First-principles data

Crystal	System	Functional	Remark	Mean effective coordination number of Gd	Mean bond length of Gd [Å]	Mean Bader charge of Gd [e]	Shortest distance from Gd to Gd [Å]	Shortest distance from Gd to O vacancy [Å]	Mean change in the bond vectors far from the dopants [Å]
free-standing (001) slab of polar orthorhombic (Pca21) ZrO2 with 6 cation layers	polar axis ∥ c, 1×2 cell (53 Å²), per cell: 2 OH⁻ added on the (+) face, as many H⁺ on the (−) face, 2 mid-film Zr replaced by Gd, 1 O vacancy	r²SCAN+rVV10	not checked against measurements; the doped film is only metastable	5.8	2.271	2.09	3.46	1.94	0.15
free-standing (010) slab of polar orthorhombic (Pca21) Hf0.5Zr0.5O2 with 6 cation layers	polar c axis, Hf/Zr ordered in alternate planes, 2 × 1 lateral cell, clean slab, 2 substitutional Gd at Hf sites with 1 vacant O site per 53 Å² cell, dopants in the middle of the slab	r²SCAN+rVV10	not checked against measurements; the doped film is only metastable	7.3	2.335	2.12	4.80	1.83	0.12